| formula | system | method | remark | result |
|---|---|---|---|---|
| [MoCl(OH)3(H2O)2] species in an aqueous medium | distorted octahedral, triplet | ωB97M-V/SMD//B3LYP-D4 with no outer waters | - | net atomic charge of molybdenum from intrinsic atomic orbitals 1.61 e; Cl ligand charge (IAO) -0.57 e; average IAO charge per hydroxide ligand -0.45 e; IAO group charge averaged over the water ligands 0.16 e; IAO charge on the most positive H 0.443 e; Mo spin population 1.89 |
| single HCl molecule on pristine unsupported hexagonal BL SiO2 | - | r²SCAN+rVV10 | - | zero-point contribution to the permeation TS energy with respect to the isolated gas-phase species 0.069 eV |
| gas-phase reaction Si(CH3)3(OCH(CH2N(CH3)2)(CH3)) → Si(CH3)3(OC(CH2)(CH3)) + HN(CH3)2 | - | ωB97M-V//PBE0-D3(BJ) | not checked against measurements | ΔH_rxn at 298 K 61.9 kJ/mol |
| bare (110) face of molybdenum | reaction Mo(NtBu)2(NMe2)2 → Mo(NtBu)(NMe2)2* + NtBu* (Mo(NtBu)2(NMe2)2 = bis(tert-butylimido)bis(dimethylamido)molybdenum) at a full inhibitor layer of (dimethylamino)trimethylsilane (bound by SiMe3(NMe2) → SiC5H14N* + ½ H2; 2.0 per nm²), less one molecule per cell,, 1.54 nm² supercell, gas pressure 10 Pa | transition-state theory on rev-vdW-DF2//r²SCAN+rVV10 | not checked against measurements; the inhibitors move aside, over an unknown barrier; with estimated vibrations | kB T² d ln k/dT for the reaction from the adsorbed state at 250 °C 0.62 eV; log10 k_fwd (k_fwd in s⁻¹, adsorbed reactant) at 250 °C 7.1; log10(k_−1/s⁻¹) for the reverse step at 250 °C 6.4; log₁₀ of the forward reaction rate per surface site (s⁻¹) at 250 °C, back reaction ignored 4.1 |
| amorphous In-Ga-Zn-O (In:Ga:Zn = 1:3:2) | Zn atom (bonded to 3 O and 1 H; to 4 O without the defect; 1.71 Å from the defect) at an O vacancy holding two H (charge 0; as two H on metals; the missing O was bonded to 2 Ga and 1 Zn; nearest metals Ga at 1.9 Å, Ga at 2.0 Å, Zn at 2.2 Å, Ga at 3.1 Å and Ga at 3.2 Å) | LAK on r²SCAN geometries | such values missed their lab check; a learned potential made the glass | ⁶⁷Zn quadrupole coupling constant (C_Q) 19.8 MHz |
| low-density a-InGaZnO4 (ρ = 4.75 g/cm³) | O atom (bonded to 2 In and 1 Ga; 2.73 Å from the defect) at an O vacancy holding two H (charge 0; as two H on metals; the missing O was bonded to 1 In, 1 Ga and 1 Zn; nearest metals Ga at 2.0 Å, Zn at 2.2 Å, In at 2.2 Å, Ga at 3.0 Å and Zn at 3.7 Å) | LAK on r²SCAN geometries | such values missed their lab check; a learned potential made the glass; the sign means little, as η is near 1 | ¹⁷O quadrupole coupling constant (C_Q) -4.99 MHz |
| elementary step SiH3SiH2* + * → SiH3* + SiH2* on Ru(10-15) | - | RPBE//rev-vdW-DF2 | an adsorbate has partly split; a lower path, on which other bonds change too, may exist | activation barrier relative to the adsorbed reactant 0.29 eV |
| NH adsorbed on Al/Rh-terminated RhAl(110) | supercell area of 1.01 nm² | rev-vdW-DF2 | - | Φ at 1.0 adsorbates per nm² 4.72 eV; average QTAIM (Bader) charge per adsorbate at 1.0 nm⁻² -1.31 e; Φ at 4.0 adsorbates per nm² 4.04 eV; average QTAIM (Bader) charge per adsorbate at 4.0 nm⁻² -1.33 e; Φ at 5.9 adsorbates per nm² 3.66 eV; average QTAIM (Bader) charge per adsorbate at 5.9 nm⁻² -1.33 e |
| alpha-Al2O3 | hydrogen at an interstitial site, defects of charge -1 at 1×10²⁰ cm⁻³, no scattering by free electrons or holes, mean over crystal directions | r²SCAN + T-matrix and Boltzmann transport | this method missed its lab check on dopants that give free carriers; the defect's scattering is probably a little low | κL (300 K, massless defect, IFC perturbation only) 33.9 W/m·K |
| W substituting for Ti at the (011) twin boundary in C54 TiSi2 | 0.88 solute atoms per nm², with a the shortest axis and c the longest | r2SCAN meta-GGA | the solute's site lies off the boundary plane | closest W-Si approach 2.49 Å; net atomic charge of the W solute from Bader analysis 0.12 e; normal expansion relative to the clean grain boundary -0.01 Å |
| (100) germanium with a 2×1 dimer reconstruction and every dimer atom singly Cl-terminated | etch step (*Ge)2(*GeCl)GeCl + NH3(g) → (*Ge)2(*GeCl)Ge(NH2) + HCl(g) (NH3 replacing Cl), cell area 1.28 nm² | HSE06-D3(BJ)//r²SCAN+rVV10 | its k-points omit Γ, so the gap may be too wide | calculated band gap of the thin slab before the reaction step, including surface states 1.69 eV; highest occupied orbital energy of the initial slab on the absolute vacuum scale -6.68 eV; vacuum-aligned LUMO level of the starting slab -5.00 eV; calculated electronic gap of the thin product slab (surface states included, no gas-phase products present) 1.71 eV; highest occupied energy level of the slab relative to vacuum after the reaction step and removal of any gaseous product -6.41 eV; vacuum-aligned lowest unoccupied level of the product slab, free of gaseous products -4.70 eV |
| an O vacancy near the interface of amorphous ZrO2 on amorphous SiO2 | 1.2 Å into the amorphous ZrO2 from interface 1, total charge +2, reaction: H in the O vacancy + H on a nearby anion → the vacancy + H2 | HISS + transition-state theory with a kT/h prefactor | one path at one site in one model; an end point may not be fully relaxed; more than one step, with one saddle converged; not checked against measurements | base-10 logarithm of the zero-point-corrected forward rate in s⁻¹ at 125 °C 5.3; base-10 logarithm of the zero-point-corrected forward rate in s⁻¹ at 400 °C 8.7; decadic logarithm of the ZPVE-corrected rate constant of the reverse reaction in s⁻¹ at 125 °C -3.7; decadic logarithm of the ZPVE-corrected rate constant of the reverse reaction in s⁻¹ at 400 °C 3.3 |
| aqueous conversion of [Zn(CH2N5)2(H2O)4] (octahedral, singlet, ligand bound by 2 ring N) to [Zn(CH2N5)2(H2O)3] (trigonal bipyramidal, singlet, ligand bound by 2 ring N) | balanced by liquid water; ligand, in any protonation state: 5-aminotetrazolate | ωB97M-V/SMD//B3LYP-D4 with no outer waters | not checked against measurements | standard ΔG at 25 °C -3.8 kJ/mol |
| non-crystalline Ga-Zn oxide of metal composition Ga:Zn = 5:1 | Zn atom (bonded to 5 O at 1.95 to 2.14 Å), sample 2, generated by quenching, no defect introduced | r2SCAN meta-GGA | such values missed their lab check; a learned potential made the glass | ⁶⁷Zn quadrupole coupling constant (C_Q) 27.4 MHz; electric field gradient asymmetry parameter 0.64 |
| initially bare amorphous HfO2 surface after substitution of 2 Cl for each of 0.8 O atoms per nm² | 1.20 nm² supercell | r²SCAN+rVV10 | from a provisional projection; one patch of a glass that a learned potential made | pre-modification mean ICOHP of the back bonds to O that survive, at surface Hf that becomes bonded to 1 added Cl -4.65 eV; avg. ICOHP (Hf–O back bonds, intact), after modification, surface Hf bound to 1 added Cl -4.78 eV |
| an extra Ga atom in organosilicate glass (SiCOH) with one methyl group to each Si | charge +2, Fermi level at mid-gap, mean over cells' lowest sites | r2SCAN meta-GGA | not checked against measurements; the glass is a bond-switching model | solution energy referenced to bulk Ga 5.22 eV; solution energy with a gas-phase Ga atom as reference 2.38 eV |